Relaxed structures from a DFT study of the reaction I* + H* → HI(g) (recombinative desorption) at two bonded surface atoms (Ge-I and Sn-H) on otherwise H-covered Ge(110)

They can include metastable forms and reference structures, such as a clean host or a free molecule. Learned potentials proposed many of the starting structures, and made any amorphous part.

A slab (Ge59H23ISn), relaxed in r2SCAN+rVV10 with the first 24 atoms held:
84
Lattice="12.0007 0 0 0 11.3144 0 0 0 25" pbc="T T F"
H 0 0.889 6
H 4 0.889 6
H 8.001 0.889 6
H 2 3.354 6
H 6 3.354 6
H 10.001 3.354 6
H 0 6.546 6
H 4 6.546 6
H 8.001 6.546 6
H 2 9.011 6
H 6 9.011 6
H 10.001 9.011 6
Ge 0 0 7.257
Ge 4 0 7.257
Ge 8.001 0 7.257
Ge 2 4.243 7.257
Ge 6 4.243 7.257
Ge 10.001 4.243 7.257
Ge 0 5.657 7.257
Ge 4 5.657 7.257
Ge 8.001 5.657 7.257
Ge 2 9.9 7.257
Ge 6 9.9 7.257
Ge 10.001 9.9 7.257
Ge 0.002 1.417 9.234
Ge 3.998 1.414 9.238
Ge 7.999 1.422 9.23
Ge 2.002 2.833 9.241
Ge 5.996 2.83 9.236
Ge 10.002 2.83 9.235
Ge 0.004 7.071 9.24
Ge 3.999 7.07 9.246
Ge 7.997 7.071 9.232
Ge 2.001 8.484 9.239
Ge 6.001 8.482 9.235
Ge 9.999 8.475 9.229
Ge 8.003 0.004 11.213
Ge 2.001 4.241 11.243
Ge 5.999 4.247 11.228
Ge 10.002 4.257 11.218
Ge 0.004 5.663 11.24
Ge 7.998 5.665 11.228
Ge 2 9.89 11.237
Ge 6.007 9.898 11.222
Ge 9.991 9.893 11.21
Ge 4.004 11.302 11.221
Ge 11.991 11.296 11.209
Ge 4.001 5.663 11.257
Ge 4.008 1.385 13.217
Ge 8.016 1.43 13.193
Ge 11.977 1.396 13.188
Ge 1.992 2.766 13.193
Ge 6 2.815 13.203
Ge 10.007 2.848 13.204
Ge 7.999 7.08 13.221
Ge 11.989 7.085 13.232
Ge 6.018 8.516 13.236
Ge 9.994 8.502 13.215
Ge 4.014 7.109 13.253
Ge 1.992 8.497 13.254
Ge 8.019 0.031 15.171
Ge 11.99 0.006 15.179
Ge 6.051 4.228 15.185
Ge 9.969 4.264 15.187
Ge 4.087 5.633 15.209
Ge 7.997 5.651 15.19
Ge 1.986 9.941 15.217
Ge 9.995 9.935 15.185
Ge 6.037 9.954 15.203
Ge 4.008 11.295 15.211
Ge 11.885 5.732 15.254
Sn 1.952 4.186 15.382
H 4.009 0.908 16.441
H 8.033 0.937 16.417
H 11.971 0.927 16.414
H 6.027 3.35 16.448
H 9.977 3.365 16.437
H 9.98 9.042 16.439
H 7.99 6.532 16.451
H 11.781 6.665 16.472
H 1.936 9.056 16.471
H 6.113 9.074 16.456
H 1.987 3.202 16.791
I 4.182 6.906 17.448
